## N on O's site in amorphous InGaZnO4 of low density (4.75 g/cm³), charge +1, as N bonded to an O, with O bonded to Ga at 1.92 Å, Ga at 1.96 Å, Zn at 2.41 Å, and N bonded to Zn at 1.88 Å, Ga at 2.00 Å, In at 2.32 Å
r²SCAN results
remark: a learned potential made the glass
O-N bond length: 1.546 Å
highest harmonic wavenumber of the defect with the host atoms frozen: 754 1/cm
atoms-in-molecules (AIM) charge on that oxygen atom: -0.94 e
atoms-in-molecules (AIM) charge on that nitrogen atom: -0.87 e